Computed values

| Crystal | Space group | Method | Remark | Magnetization M [μB/atom] |
|---|---|---|---|---|
| PdMn2O6 | Pnnm | r2SCAN+U | - | 0.00 |
| KB3Se5 | Pna21 | r2SCAN meta-GGA | - | 0.00 |
| AgCuLi2H4 | I-42m | HSE06 hybrid DFT | - | 0.00 |
| Sc3Se4 | R-3m | r2SCAN meta-GGA | - | 0.00 |
| Ir2WB6 | Cmcm | r2SCAN meta-GGA | - | 0.00 |
| Na2CaTa2Nb2O8 | Pbcm | r2SCAN meta-GGA | - | 0.00 |
| RuTcY | Amm2 | r2SCAN meta-GGA | - | 0.00 |
| dimolybdenum boride | I4/m | r2SCAN meta-GGA | - | 0.00 |
| TiGeO4 | P2/c | HSE06 hybrid DFT | - | 0.00 |
| MnNi2O3 | P-3m1 | r2SCAN meta-GGA | - | 0.00 |
| scandium arsenide | P6_3/mmc | r2SCAN meta-GGA | - | 0.00 |
| ScSbTe3 | R3m | r2SCAN meta-GGA | - | 0.00 |
| CaGe2S2 | P-3m1 | GGA-PBEsol | - | 0.00 |
| gallium(II) sulfide | R-3m | r2SCAN+rVV10 | - | 0.00 |
| Ti2BS | R-3m | GGA-PBEsol | - | 0.00 |
| Al2Zn2Ca | I4/mmm | r2SCAN meta-GGA | - | 0.00 |
| NdCoSb2 | P4/nmm | r2SCAN meta-GGA | 4f moments left out | 0.00 |
| Heusler Pd2HfAl | Fm-3m | r2SCAN meta-GGA | - | 0.00 |
| HgCsSb | C2/m | r2SCAN+rVV10 | - | 0.00 |
| ordered IrGe0.25Si0.75 | Pm | r2SCAN meta-GGA | - | 0.00 |
| Zn4SiO6 | I-4 | HSE06 hybrid DFT | - | 0.00 |
| Re2MoTi | R3m | r2SCAN meta-GGA | - | 0.00 |
| α-Bi2O5Se | - | r2SCAN+rVV10 | - | 0.00 |
| molybdenum trioxide | P2_1/c | HSE06 hybrid DFT | - | 0.00 |
| ZnNdSi | P-6m2 | r2SCAN meta-GGA | 4f moments left out | 0.00 |
| W2SrO6 | Pbcn | r2SCAN+U | the magnetic order is undecided | 0.22 |
| PtAu4H | R-3m | r2SCAN+D4 | - | 0.00 |
| NbZr5N5H2 | P6_3mc | r2SCAN meta-GGA | - | 0.00 |
| Sc9ZnN10 | P-3m1 | r2SCAN meta-GGA | - | 0.00 |
| Sc2O2Se | I4/mmm | HSEsol | - | 0.00 |
| LaYB6F24 | R-3 | r2SCAN meta-GGA | - | 0.00 |
| ordered CdIn0.5Al0.5SbTe | C2 | r2SCAN+rVV10 | - | 0.00 |